orthorhombic Ce1 Co1 Cu1 (#62); r2SCAN; magnetic moment 0.0 μ_B/atom
triclinic B4 H4 S6 (#1); r2SCAN+D4; volume per atom 18 Å^3/atom
Ba2CaBi2 (Cmc21); HSE06; calculated bandgap energy 1.4 eV
TlF2 (P21/c); HSE06; calculated bandgap energy 2.9 eV
Cs2MnTe3O12 (R-3m); r2SCAN; crystallographic density Dx 5.81 g/cm^3; ΔE vs. competing phases -68 meV/atom; cohesion energy 4.00 eV atom⁻¹
Cs3Ag3P2 (R-3m); HSE06; calculated smallest direct gap 2.12 eV
tetragonal Cd1 La2 Pd2 (#127); r2SCAN; volume per atom 25 Å^3/atom
Sr4Fe4O11 (I4/mmm); r2SCAN+U; ΔEf -2.3 eV atom⁻¹